First-principles data

Ti(OMe)4 adsorbed on α-cristobalite SiO2(101) with 4.9 single silanols per nm², coverage 0.61 per nm², intact
functional: r²SCAN+rVV10
net QTAIM charge of the adsorbate: 0.08 e
adsorption-induced vacuum level shift: -0.76 eV